DFT results

Calculations on the C-O pair (C_Al–Oᵢ) in sapphire (Al₂O₃) (charge +1, atom: O with 1 C at 1.41 Å and 1 O at 1.47 Å, part of the defect) with r²SCAN ΔSCF (remark: such values missed their lab check) yield a core-level O 1s binding-energy shift (relative to the perfect crystal) of 2.74 eV, an initial-state part of the O 1s shift (relative to the perfect crystal) of 3.29 eV and a final-state (screening) part of the O 1s shift (relative to the perfect crystal) of -0.55 eV. With LAK ΔSCF on r²SCAN geometries, we obtain for an O atom (of a hydroxyl; neighbours Ga at 1.89 Å (which has 5 O), In at 2.27 Å (6 O), Ga at 2.31 Å (5 O); H at 1.002 Å; 1.0 Å from the defect) at interstitial H (charge +1; as a hydroxyl; nearest metals Ga at 2.5 Å, Ga at 2.6 Å, Ga at 2.7 Å, In at 2.8 Å and Zn at 2.8 Å) in amorphous InGaZnO4 (cooled at 270 K/ps) (remark: a learned potential made the glass; without the cell's charged background, about 0.2 eV higher per unit of positive charge) a core-level O 1s binding-energy shift (relative to its element's mean in the defect-free film) of 1.38 eV. Calculations on an O atom (in a molecule with no bond to the surface; bonded to H and C; donating an H bond to O) of intact adsorbed CF3COOH on a-SiO₂ with OH coverage of 4.1 nm⁻² (adsorbed at an areal density of 0.69/nm²) with PBEsol ΔSCF on r²SCAN+rVV10 geometries (remark: not checked against measurements; one small patch, and a learned potential made the glass; the surface is metastable, as it has a lower form) yield a core-level O 1s binding-energy shift (relative to O bonded to H and C in gaseous CF3COOH) of -1.32 eV. Calculations on an O atom (neighbours Zn at 1.93 Å (which has 3 O), Zn at 2.02 Å (4 O), In at 2.17 Å (4 O), In at 2.18 Å (5 O); 2.6 Å from the defect) at an O vacancy holding one H (charge +1; as H on metal; the missing O was bonded to 2 In and 1 Zn; nearest metals In at 2.0 Å, Zn at 2.1 Å, In at 2.1 Å, Ga at 3.5 Å and In at 3.5 Å) in In-Ga-Zn oxide (amorphous, 4:2:3 metal atomic ratio) with HSE06 ΔSCF on r²SCAN geometries (remark: not checked against measurements; a learned potential made the glass; without the cell's charged background, about 0.2 eV higher per unit of positive charge) yield a core-level O 1s binding-energy shift (relative to its element's mean in the defect-free film) of 0.63 eV. Calculations on an Al atom occupying a Sc lattice site (Al_Sc) in cubic Sc₂O₃ (charge 0, on the Sc site with 6 O at 2.12 Å, atom: O with 1 Al at 1.97 Å and 3 Sc at 2.10 to 2.16 Å, 2.0 Å from the defect) with PBEsol ΔSCF on r²SCAN geometries (remark: such values missed their lab check) yield a core-level O 1s binding-energy shift (relative to the perfect crystal) of -0.01 eV. Calculations on the O atom (of those within 4 Å) whose 1s level changes most at an O vacancy (charge 0) in amorphous In-Ga mixed oxide with a molar In-to-Ga ratio of 3:1 with HSE06 ΔSCF on r²SCAN geometries (remark: not checked against measurements; a learned potential made the glass; some sites may ionize in a larger cell; some sites aren't minima in HSE06; some sites include a lasting rearrangement of the glass) yield a core-level O 1s binding-energy shift (relative to its element's mean in the defect-free film, mean over 14 sites) of -0.24 eV, a core-level O 1s binding-energy shift (relative to its element's mean in the defect-free film, lowest of 14 sites) of -1.61 eV, a core-level O 1s binding-energy shift (relative to its element's mean in the defect-free film, highest of 14 sites) of 0.22 eV, a scatter (1σ) of the core-level O 1s binding-energy shift (over 14 sites) of 0.46 eV, a core-level O 1s binding-energy shift (relative to its element's mean in the defect-free film, mean over the 5 sites where it's bonded to 2 In and 1 Ga) of -0.22 eV and a core-level O 1s binding-energy shift (relative to its element's mean in the defect-free film, mean over the 4 sites where it's bonded to 3 In) of -0.58 eV. With r²SCAN ΔSCF on HSE06 geometries, we obtain for an O atom (bonded to 2 Si at 1.59 to 1.65 Å with an angle of 157°; 2.5 Å from the defect's centre; at the Si/SiO2 interface at the channel's upper face) at interstitial H (charge +1; 0.7 Å into the Si from the Si/SiO2 interface at the channel's upper face) in a stack of HfO₂/SiO₂/(001) Si heterostructure (remark: atoms' shifts narrowly missed their lab check; one small model of the interface) a core-level O 1s binding-energy shift (relative to the mean line inside the amorphous SiO2 on the channel's upper face without the defect) of -0.19 eV. With HSE06 ΔSCF, we obtain for an O atom (bonded to 2 Ga at 1.79 to 2.01 Å and 1 Zn at 1.95 Å; 3.5 Å from the defect's centre; 1.5 Å into the amorphous In3GaZn2O8 from the interface) at an O vacancy (charge +2; 0.1 Å into the amorphous In3GaZn2O8 from the interface) in a stack of amorphous Al2O3 on amorphous In3GaZn2O8 (remark: atoms' shifts narrowly missed their lab check; one small model of the interface; includes a wider rearrangement of the stack; atoms move off their sites) a core-level O 1s binding-energy shift (relative to the same atom without the defect) of 1.14 eV. Calculations on an O atom (bonded to C) of intact adsorbed COS on bare Si(100) in the p(2×2) buckled-dimer reconstruction (adsorbed at an areal density of 0.85/nm²) with PBEsol ΔSCF on r²SCAN+rVV10 geometries (remark: not checked against measurements; partly dissociated, with a bond stretched by over 18%; less sure, as electrons probably drifted into a level that the hole pulls down) yield a core-level O 1s binding-energy shift (relative to O bonded to C in gaseous COS) of -4.14 eV. Calculations on an O atom (of a hydroxyl; neighbours In at 2.10 Å (which has 5 O), In at 2.13 Å (5 O); H at 1.014 Å; 1.01 Å from the defect) at interstitial H (charge -1; as a hydroxyl; nearest metals In at 2.4 Å, In at 2.4 Å, In at 2.5 Å, In at 2.9 Å and Ga at 3.0 Å) in In-Ga-Zn oxide (amorphous, 4:1:1 metal atomic ratio) with HSE06 ΔSCF on r²SCAN geometries (remark: a learned potential made the glass; metals trap two of the electrons, and in HSE06 such forms are almost never as stable as charge +1; includes a lasting rearrangement of the glass; without the cell's charged background, about 0.2 eV higher per unit of positive charge) yield a core-level O 1s binding-energy shift (relative to its element's mean in the defect-free film) of 1.22 eV. Calculations on an O atom (bonded to 3 Hf at 2.08 to 2.21 Å; 2.0 Å from the defect's centre; 5.0 Å into the amorphous HfO2 from the electrode's outer plane) at an O vacancy (4.2 Å into the amorphous HfO2 from the electrode's outer plane) in a stack of amorphous HfO₂ sandwiched between TiN(001) electrodes with 5.2 additional O atoms/nm² with PBEsol ΔSCF on r²SCAN geometries (remark: atoms' shifts narrowly missed their lab check; one small model of the interface; the stack has a lower, rebuilt form; includes a wider rearrangement of the stack) yield a core-level O 1s binding-energy shift (relative to the same atom without the defect) of -0.15 eV, an initial-state part of the O 1s shift (relative to the same atom without the defect) of -0.13 eV and a final-state (screening) part of the O 1s shift (relative to the same atom without the defect) of -0.02 eV. With LAK ΔSCF on r²SCAN geometries, we obtain for an O atom (of a hydroxyl; neighbours Zn at 2.06 Å (which has 5 O), In at 2.12 Å (6 O); H at 0.971 Å; 0.97 Å from the defect) at interstitial H (charge -1; as a hydroxyl; nearest metals In at 2.4 Å, Zn at 2.5 Å, In at 2.6 Å, Zn at 2.6 Å and Ga at 3.5 Å) in In-Ga-Zn oxide (amorphous, 1:1:4 metal atomic ratio) (remark: a learned potential made the glass; it may ionize in a larger cell; metals trap two of the electrons, and in HSE06 such forms are almost never as stable as charge +1; without the cell's charged background, about 0.2 eV higher per unit of positive charge) a core-level O 1s binding-energy shift (relative to its element's mean in the defect-free film) of 0.35 eV. Calculations on an O atom (bonded to 2 Si at 1.62 Å with an angle of 171°; 2.2 Å from the defect's centre; 2.0 Å into the amorphous SiO2 from the interface) at an O vacancy (charge 0; 1.4 Å into the amorphous SiO2 from the interface) in a stack of Si(001)–SiO₂ interface model 2 with PBEsol ΔSCF on HSE06 geometries (remark: atoms' shifts narrowly missed their lab check; one small model of the interface) yield a core-level O 1s binding-energy shift (relative to the same atom without the defect) of -0.21 eV, an initial-state part of the O 1s shift (relative to the same atom without the defect) of 0.13 eV and a final-state (screening) part of the O 1s shift (relative to the same atom without the defect) of -0.34 eV. Calculations on an O atom (bonded to 2 Hf at 2.03 to 2.29 Å and 1 Zr at 2.07 Å; 4.4 Å into the orthorhombic Hf0.5Zr0.5O2 from the electrode's outer plane that the polarization points away from) in a stack of orthorhombic Hf0.5Zr0.5O2 between W(001) electrodes with PBEsol ΔSCF on r²SCAN geometries (remark: atoms' shifts narrowly missed their lab check; one small model of the interface; the shift's zero is unsure by a few tenths of an eV) yield a core-level O 1s binding-energy shift (relative to the mean line 3 to 5.5 Å from the metal in the orthorhombic Hf0.5Zr0.5O2) of -0.30 eV, an initial-state part of the O 1s shift (relative to the mean line 3 to 5.5 Å from the metal in the orthorhombic Hf0.5Zr0.5O2) of -0.25 eV and a final-state (screening) part of the O 1s shift (relative to the mean line 3 to 5.5 Å from the metal in the orthorhombic Hf0.5Zr0.5O2) of -0.05 eV. With r²SCAN ΔSCF, we obtain for an As atom occupying a Hf lattice site (As_Hf) in monoclinic HfO₂ (charge +1, atom: O with 1 As at 1.81 Å and 2 Hf at 2.13 to 2.20 Å, 1.8 Å from the defect) (remark: such values missed their lab check) a core-level O 1s binding-energy shift (relative to the same site in the perfect crystal) of 0.91 eV, a core-level O 1s binding-energy shift (relative to the mean over O's sites in the perfect crystal) of 0.67 eV, an initial-state part of the O 1s shift (relative to the same site in the perfect crystal) of 0.93 eV and a final-state (screening) part of the O 1s shift (relative to the same site in the perfect crystal) of -0.02 eV. Calculations on an O atom (neighbours Ga at 1.81 Å (which has 4 O), Ga at 1.92 Å (3 O), In at 2.12 Å (5 O); 2.17 Å from the defect) at an O vacancy (charge 0; the missing O was bonded to 4 Ga; nearest metals Ga at 1.3 Å, Ga at 1.6 Å, Ga at 2.3 Å, Ga at 2.3 Å and Ga at 3.4 Å) in amorphous In-Ga mixed oxide with a molar In-to-Ga ratio of 1:5 with LAK ΔSCF on r²SCAN geometries (remark: not checked against measurements; a learned potential made the glass) yield a core-level O 1s binding-energy shift (relative to its element's mean in the defect-free film) of -0.03 eV. With r²SCAN ΔSCF on r²SCAN+rVV10 geometries, we obtain for an O atom (in MoO2; bonded to Mo, and to Ti of the surface) of the adsorbed product of the step MoO2Cl* → MoO2* + Cl* (earlier: MoO2Cl2 dissociates at its bond to Cl) on bare anatase TiO2(101) (coverage 0.86 per nm²) (remark: not checked against measurements; the product may have lower forms) a core-level O 1s binding-energy shift (relative to O bonded to Mo in gaseous MoO2Cl2) of -2.55 eV, an initial-state part of the O 1s shift (relative to O bonded to Mo in gaseous MoO2Cl2) of -0.96 eV and a final-state (screening) part of the O 1s shift (relative to O bonded to Mo in gaseous MoO2Cl2) of -1.59 eV. Calculations on an O atom (bonded to 4 Al at 1.80 to 2.08 Å; 4.2 Å from the defect's centre; 4.2 Å into the amorphous Al2O3 from the interface) at an O vacancy (charge +2; 3.3 Å into the amorphous Al2O3 from the interface) in a stack of Al₂O₃-covered, cation-terminated In₀.₅Ga₀.₅As(001) with r²SCAN ΔSCF on HSE06 geometries (remark: atoms' shifts narrowly missed their lab check; one small model of the interface; the alloy is an ordered stand-in) yield a core-level O 1s binding-energy shift (relative to the mean line inside the amorphous Al2O3 without the defect) of 1.51 eV. With LAK ΔSCF on r²SCAN geometries, we obtain for an O atom (neighbours Zn at 1.92 Å (which has 4 O), Zn at 1.99 Å (3 O), Zn at 2.09 Å (4 O); H at 2.29 Å; 1.69 Å from the defect) at an O vacancy holding one H (charge -1; as H on metal; the missing O was bonded to 1 In, 1 Ga and 2 Zn; nearest metals Zn at 1.9 Å, Ga at 1.9 Å, In at 2.2 Å, Zn at 2.3 Å and Zn at 3.4 Å) in In-Ga-Zn oxide (amorphous, 5:1:6 metal atomic ratio) (remark: not checked against measurements; a learned potential made the glass; it may ionize in a larger cell; metals trap two of the electrons, and in HSE06 such forms are almost never as stable as charge +1; without the cell's charged background, about 0.2 eV higher per unit of positive charge) a core-level O 1s binding-energy shift (relative to its element's mean in the defect-free film) of -1.40 eV. Calculations on an O atom (bonded to C, and to Cu of the surface) of intact adsorbed CF3COOH on bare Cu(111) (coverage 1.14 per nm²) with RPBE ΔSCF on r²SCAN+rVV10 geometries (remark: not checked against measurements) yield a core-level O 1s binding-energy shift (relative to O bonded to C in gaseous CF3COOH, after adding the adsorbate-free surface's work function) of -2.51 eV. With HSE06 ΔSCF on r²SCAN geometries, we obtain for an O atom (neighbours Ga at 1.87 Å (which has 4 O), Ga at 1.88 Å (4 O), Ga at 1.91 Å (3 O); 3.16 Å from the defect) at an O vacancy (charge 0; the missing O was bonded to 2 In and 1 Ga; nearest metals Ga at 1.5 Å, In at 1.7 Å, In at 2.7 Å, Ga at 3.1 Å and Ga at 3.2 Å) in amorphous In-Ga oxide (In:Ga = 1:1) (remark: not checked against measurements; a learned potential made the glass) a core-level O 1s binding-energy shift (relative to its element's mean in the defect-free film) of 0.60 eV. Calculations on an O atom (bonded to 3 Ir of the surface) of reacted O3 (split into O2 (on Ir) and O (on Ir)) on p(2×2)-O/Ir(111) (0.25 ML, fcc hollow) (adsorbed at an areal density of 0.98/nm²) with PBEsol ΔSCF on r²SCAN+rVV10 geometries (remark: not checked against measurements; other products may be lower) yield a core-level O 1s binding-energy shift (relative to O bonded to O in gaseous O3, after adding the adsorbate-free surface's work function) of -5.60 eV. With r²SCAN ΔSCF, we obtain for an O atom (neighbours Ga at 1.86 Å (which has 4 O), Ga at 1.98 Å (5 O), In at 2.19 Å (6 O)) in In-Ga-Zn oxide (amorphous, 2:1:1 metal atomic ratio) (defect-free, melt-quenched sample 6) (remark: not checked against measurements; a learned potential made the glass) a core-level O 1s binding-energy shift (relative to its element's mean in the defect-free film) of 0.12 eV. Calculations on Y on Zr's site next to interstitial H in HfZrO4 (space group Pc) (polar orthorhombic phase, Hf and Zr in alternate (001) planes, charge 0, atom: O with 1 H at 0.98 Å, 2 Hf at 2.14 to 2.22 Å and 1 Y at 2.41 Å, 1.0 Å from the defect) with PBEsol ΔSCF on r²SCAN geometries (remark: such values missed their lab check) yield a core-level O 1s binding-energy shift (relative to the same site in the perfect crystal) of 2.17 eV and a core-level O 1s binding-energy shift (relative to the mean over O's sites in the perfect crystal) of 1.94 eV.